Simulation summary

Crystal & Case & Theory & Remark & Result \\
\hline
surface step CH$_{3}$C(O)$_{2}$CHC(CH$_{3}$)O* + O* → CH$_{3}$C(O)$_{2}$CHC(CH$_{2}$)O* + OH* on the (100) face of iridium & - & r²SCAN+rVV10//rev-vdW-DF2 & not checked against measurements & reaction energy with each species adsorbed separately -0.86 eV \\
hydroxylated monoclinic ZrO2(-111), with 4.5 bridging OH per nm² & C atom (bonded to O and 2 C, and to O of the surface) of intact adsorbed acetone, coverage 0.75 per nm² & r²SCAN ΔSCF on r²SCAN+rVV10 geometries & its lab check passed, but had no case like this; a bond of the surface opens & E$_{B}$(C 1s) (adsorbate-free surface E$_{vac}$ = 0, calibrated to one experimental line) 292.45 eV \\